We ran PET-OMat-S (machine-learned potential) on orthorhombic InGaAsP (Pmm2) and found that its ΔEf is -0.28 eV per atom.

We ran PET-OMat-S (machine-learned potential) on monoclinic HfW2Ti5C8 (C2/m) and found that its min. optical phonon freq. at Γ (imag. as negative) is 69.34 1/cm.

We ran DFT-PBE on orthorhombic AsBiO4 (Cmcm) and found that its bulk modulus is 50 GPa.

When orthorhombic ScHf2NbO8 (Cmm2) is calculated with MACE-MPA-0 (machine-learned potential), the GH is 92.01 GPa, the Young's modulus (Voigt–Reuss–Hill average) is 237.9 GPa, the Poisson's ratio νH in the Hill approximation is 0.293, the longitudinal wave velocity of the polycrystalline aggregate is 6.761 km s⁻¹, the transverse elastic wave velocity in the polycrystal is 3.657 km s⁻¹ and the Debye temperature from elastic constants is 523.2 K.